Computed values

HISS predicts that SnSe5 in C2/m has a calculated widest gap near the Fermi level of 1.081 eV and a calculated gap between filled and empty levels of 1.081 eV.